At the r²SCAN+rVV10 level, Ti$_{10}$Ge$_{3}$As$_{3}$ (#189) shows a bulk modulus of 141 GPa. At the r2SCAN level, ZrNiGe$_{2}$ (#63) shows a computed band gap of 0.00 eV. At the r²SCAN+rVV10 level, YPtCu (#44) shows a volume of 18.5 Å³ per atom. At the r²SCAN+rVV10 level, the Cd$_{2}$Sn$_{2}$SbP$_{3}$ (010) surface (#5) shows a surface energy of 0.76 J/m². At the r2SCAN level, a dilute Li solute in Ta4C2N (R-3m) shows a heat of solution of Li of -1.21 eV, a heat of solution of Li at saturation of -0.41 eV and a change of volume by one atom of Li of -3.6 Å³. At the r2SCAN level, La$_{2}$Ni$_{3}$IrSn$_{4}$ (#99) (remark: −2.62 eV on another face) shows an adsorption energy of F by r2SCAN of -1.71 eV. According to DD-RSH-CAM with spin-orbit coupling, TlIn$_{3}$S$_{5}$ (#12) has a computed band gap of 2.84 eV. At the r2SCAN level, CaGd$_{2}$Ni$_{2}$Sn$_{7}$ (#65) shows a largest atomic moment of 7.20 μB, a magnetisation of 0.00 T, a size of the spin polarisation at Fermi level of 0.00 % and a lead of parallel spins over the best other order of -5 meV per magnetic atom. According to HSE06, HT-clinoenstatite MgSiO$_{3}$ has a net magnetic moment of 0.00 μB per atom. According to HSE06, CuBe$_{2}$GaS$_{4}$ (#121) has a formation energy of -0.93 eV per atom. According to PBE0, Ca$_{2}$ZrO$_{4}$ (#55) has a computed least direct gap of 6.26 eV, a density of 4.22 g/cm³ and an energy above competing phases of -8 meV/atom. At the r2SCAN level, Sr$_{24}$Hf$_{5}$ZrO$_{36}$ (#147) shows a formation energy of -3.21 eV per atom.